Simulation summary

| Crystal | System | Theory | Remark | E − E_polar [meV per 10-atom cell] |
|---|---|---|---|---|
| a CuInP2S6-type monolayer of CuYP2Se6 | in a form with the mobile ion in the middle plane, moved towards the other metal, on the polar form's lattice | LDA | not checked against measurements | -8.1 |